Simulation summary

Task: estimate the r2SCAN result for SrTcO3 (Pnma) (at 300 K).
Answer: lattice thermal conductivity 5.0 W/(m K), isotopically pure lattice thermal conductivity 5.0 W/(m K), lattice thermal conductivity in 100 nm grains 3.9 W/(m K), lattice thermal diffusivity 1.8 mm²/s, isochoric heat capacity 2.68 MJ/(m³ K) and heat capacity weighted anharmonic linewidth percent of frequency 2.3

Task: estimate the r2SCAN result for CuAl2Cr3Se8 (copper aluminum chromium selenide) (R3m) (at 300 K).
Answer: lattice thermal conductivity 8.6 W/(m K), isotopically pure lattice thermal conductivity 8.8 W/(m K), lattice thermal conductivity in 100 nm grains 3.9 W/(m K), lattice thermal diffusivity 4.7 mm²/s, isochoric heat capacity 1.85 MJ/(m³ K) and heat capacity weighted anharmonic linewidth percent of frequency 0.93

Task: estimate the r²SCAN+rVV10 result for Gd2NBr3 (P-1) (at 600 K).
Answer: lattice thermal conductivity (a) 0.49 W/(m K), lattice thermal conductivity (b) 0.53 W/(m K) and lattice thermal conductivity (c) 0.72 W/(m K)

Q: What does r²SCAN+U give for rhombohedral double perovskite Sr2CrOsO6 (at 300 K)?
A: The lattice thermal conductivity (a) is 3.6 W/(m K), the lattice thermal conductivity (b) is 3.6 W/(m K) and the lattice thermal conductivity (c) is 3.9 W/(m K).

Q: What does r²SCAN+rVV10 give for Sc2TeS2 (Immm) (at 300 K)?
A: The lattice thermal conductivity is 7.1 W/(m K), the isotopically pure lattice thermal conductivity is 7.3 W/(m K), the lattice thermal conductivity in 100 nm grains is 4.2 W/(m K), the lattice thermal diffusivity is 4.7 mm²/s, the isochoric heat capacity is 1.53 MJ/(m³ K) and the heat capacity weighted anharmonic linewidth percent of frequency is 3.3.

Q: What does r2SCAN give for NaLiSe (Pnma) (at 300 K)?
A: The lattice thermal conductivity (a) is 3.1 W/(m K), the lattice thermal conductivity (b) is 3.6 W/(m K) and the lattice thermal conductivity (c) is 2.9 W/(m K).

Q: What does r2SCAN give for CaMg2AsP (P3m1) (at 600 K)?
A: The lattice thermal conductivity is 2.8 W/(m K), the isotopically pure lattice thermal conductivity is 2.9 W/(m K), the lattice thermal conductivity in 100 nm grains is 2.3 W/(m K), the lattice thermal diffusivity is 1.6 mm²/s, the isochoric heat capacity is 1.80 MJ/(m³ K) and the heat capacity weighted anharmonic linewidth percent of frequency is 2.6.

Task: estimate the r2SCAN result for ScTaO4 (Pnc2) (at 600 K).
Answer: lattice thermal conductivity 4.7 W/(m K), isotopically pure lattice thermal conductivity 4.7 W/(m K), lattice thermal conductivity in 100 nm grains 3.6 W/(m K), lattice thermal diffusivity 1.4 mm²/s, isochoric heat capacity 3.27 MJ/(m³ K) and heat capacity weighted anharmonic linewidth percent of frequency 3.8

Q: What does r2SCAN give for MnV2Se2S2 (C2/m) (at 600 K)?
A: The lattice thermal conductivity (a) is 1.5 W/(m K), the lattice thermal conductivity (b) is 2.5 W/(m K) and the lattice thermal conductivity (c) is 2.0 W/(m K).

Task: estimate the r²SCAN+rVV10 result for InSiTe (R-3m) (at 300 K).
Answer: lattice thermal conductivity 15 W/(m K), isotopically pure lattice thermal conductivity 16 W/(m K), lattice thermal conductivity in 100 nm grains 7.7 W/(m K), lattice thermal diffusivity 12 mm²/s, isochoric heat capacity 1.29 MJ/(m³ K) and heat capacity weighted anharmonic linewidth percent of frequency 0.46

Task: estimate the r²SCAN+rVV10 result for HgCdTe2 (R3m) (at 300 K).
Answer: lattice thermal conductivity (a) 1.2 W/(m K), lattice thermal conductivity (b) 1.2 W/(m K) and lattice thermal conductivity (c) 0.96 W/(m K)

Task: estimate the r²SCAN+rVV10 result for Ba3GaS4Cl (Pnma) (at 300 K).
Answer: lattice thermal conductivity (a) 0.75 W/(m K), lattice thermal conductivity (b) 0.90 W/(m K) and lattice thermal conductivity (c) 0.78 W/(m K)